Computed values

With r²SCAN, we obtain for Na2Sr2AsPO8 in Amm2 a volumetric mass density of 3.706 g/cc, a ⟨dNN⟩ of 1.849 angstrom, an a of 7.370 angstrom, a length of lattice vector b of 5.923 angstrom, a unit-cell parameter c of 9.343 angstrom and an average distance from the Na site to its first coordination shell of 2.428 angstrom.

With r²SCAN, we obtain for Sr2SbSnP in P21/m a volumetric mass density of 4.397 g/cc, a ⟨dNN⟩ of 2.821 angstrom, an a of 7.120 angstrom, a length of lattice vector b of 4.461 angstrom, a unit-cell parameter c of 11.12 angstrom and an interaxial angle β in the conventional cell of 107.2 deg.

Calculations on Mo3PdSe8 in R-3 with PBEsol yield a volumetric mass density of 7.388 g/cc, a ⟨dNN⟩ of 2.520 angstrom, an a of 8.692 angstrom, a unit-cell parameter c of 10.57 angstrom, a mean bond length at the Pd site for 6-fold coordination of 2.592 angstrom and a mean bond length at the Mo site for 6-fold coordination of 2.523 angstrom.

With r²SCAN, we obtain for A15 Mo3Ge in Pm-3n a volumetric mass density of 9.963 g/cc, a ⟨dNN⟩ of 2.540 angstrom, an a of 4.935 angstrom and a mean bond length at the Mo site for 14-fold coordination of 2.867 angstrom. Experiment gives it a density of 9.7 g/cm³ (cubic) and a = 4.933 Å (A15).

Calculations on Ag3NiMg2 in R-3m with r²SCAN yield a volumetric mass density of 6.791 g/cc, a ⟨dNN⟩ of 2.741 angstrom, an a of 5.384 angstrom, a unit-cell parameter c of 12.59 angstrom and an average of the 6 shortest interatomic distances from the Ag site of 2.665 angstrom.

With PBEsol, we obtain for Fe2RuZn3 in P4/mmm a volumetric mass density of 9.064 g/cc, a ⟨dNN⟩ of 2.529 angstrom, an a of 3.040 angstrom, a unit-cell parameter c of 8.107 angstrom and an average distance from the Zn site to its first coordination shell of 2.671 angstrom.

Calculations on Zn3TeO2 in Cmc21 with r²SCAN yield a volumetric mass density of 6.216 g/cc, a ⟨dNN⟩ of 2.109 angstrom, an a of 10.85 angstrom, a length of lattice vector b of 6.099 angstrom, a unit-cell parameter c of 5.745 angstrom and a mean bond length at the O site for 4-fold coordination of 2.010 angstrom.

With r²SCAN, we obtain for ZnCd4SSe4 in Imm2 a volumetric mass density of 5.346 g/cc, a ⟨dNN⟩ of 2.571 angstrom, an a of 4.209 angstrom, a length of lattice vector b of 4.233 angstrom, a unit-cell parameter c of 30.09 angstrom and an average of the 4 shortest interatomic distances from the Zn site of 2.445 angstrom.

With PBEsol, we obtain for CoIr3 in P4/mmm a volumetric mass density of 19.99 g/cc, a ⟨dNN⟩ of 2.652 angstrom, an a of 3.750 angstrom, a unit-cell parameter c of 3.754 angstrom and an average of the 12 shortest interatomic distances from the Co site of 2.653 angstrom.

With r²SCAN, we obtain for CuCdMg in P4/nmm a volumetric mass density of 6.387 g/cc, a ⟨dNN⟩ of 2.741 angstrom, an a of 3.147 angstrom, a unit-cell parameter c of 10.52 angstrom and an average of the 14 shortest interatomic distances from the Cd site of 3.198 angstrom.

With r²SCAN, we obtain for Ti4N in Pm-3m a volumetric mass density of 4.726 g/cc, a ⟨dNN⟩ of 2.254 angstrom, an a of 4.164 angstrom and an average distance from the Ti site to its first coordination shell of 2.657 angstrom.

Calculations on AuScSe2 in R3m with r²SCAN yield a volumetric mass density of 7.059 g/cc, a ⟨dNN⟩ of 2.590 angstrom, an a of 3.944 angstrom, a unit-cell parameter c of 20.95 angstrom and an average of the 4 shortest interatomic distances from the Au site of 2.674 angstrom.

With r²SCAN, we obtain for Al3AuCa3Si2 in P-62m a volumetric mass density of 4.137 g/cc, a ⟨dNN⟩ of 2.786 angstrom, an a of 6.933 angstrom, a unit-cell parameter c of 4.381 angstrom and an average of the 9 shortest interatomic distances from the Au site of 2.826 angstrom.

With r²SCAN, we obtain for LaSi2 in P6/mmm a volumetric mass density of 4.978 g/cc, a ⟨dNN⟩ of 2.669 angstrom, an a of 4.119 angstrom, a unit-cell parameter c of 4.428 angstrom and an average of the 12 shortest interatomic distances from the La site of 3.249 angstrom. Experiment gives LaSi2 (tetragonal, ThSi2 type, I41/amd) a density of 5 g/cm³.

Calculations on NiAuP in P4/nmm with r²SCAN yield a volumetric mass density of 11.04 g/cc, a ⟨dNN⟩ of 2.344 angstrom, an a of 3.891 angstrom, a unit-cell parameter c of 5.692 angstrom and an average distance from the Au site to its first coordination shell of 2.427 angstrom.

With r²SCAN, we obtain for InAlPBi in P2221 a volumetric mass density of 5.569 g/cc, a ⟨dNN⟩ of 2.554 angstrom, an a of 6.097 angstrom, a length of lattice vector b of 6.151 angstrom, a unit-cell parameter c of 6.070 angstrom and an average of the 4 shortest interatomic distances from the Bi site of 2.772 angstrom.